First-principles data

polar o-phase HfO2 (Pca2_1) doped with Al on 6.25% of cation sites, with 1.56% of the O sites vacant for charge compensation and a further 1.56% vacant uncompensated (stress-free, one SQS (Hf30Al2O62), homogeneous switching, polar layers become spacers and spacers become polar) was studied in HSE06 on r²SCAN+rVV10 geometries, where its calculated bandgap energy (at the transition state) equals 2.29 eV.